DFT results

gas-phase dissociative ionization e⁻ + Rh(allyl)(CO) → Rh(allyl)⁺ + CO + 2 e⁻; ωB97M-V//ωB97X-D3(BJ) (remark: not checked against measurements); thermochemical onset at 0 K 8.64 eV
the gas-phase dissociative ionization e⁻ + thd → (CH3)3CC(O)CHCO + tBu⁺ + 2 e⁻, parent molecule: the neutral radical of the 2,2,6,6-tetramethyl-3,5-heptanedionato ligand; PBE0-D3(BJ)//ωB97X-D3(BJ) (remark: not checked against measurements); thermochemical onset at 0 K 7.57 eV
the gas-phase dissociative ionization e⁻ + PdCp(allyl) → PdCp + allyl⁺ + 2 e⁻; B2GP-PLYP-D3(BJ)//ωB97X-D3(BJ) (remark: not checked against measurements; a structure keeps a stray imaginary mode); thermochemical onset at 0 K 11.32 eV
gas-phase dissociative ionization e⁻ + Mo(NtBu)2(NMe2)2 → Mo(NtBu)(NMe2)2⁺ + NtBu + 2 e⁻; PBE0-D3(BJ)//ωB97X-D3(BJ) (remark: not checked against measurements); thermochemical onset at 0 K 10.28 eV